1. C6 Nb2 Ta1 W5 (space group Pm, no. 6): DFT (PBEsol) average nearest-neighbor distance around Ta (CN = 3) 2.169 angstrom, average nearest-neighbor distance around W (CN = 3) 2.137 angstrom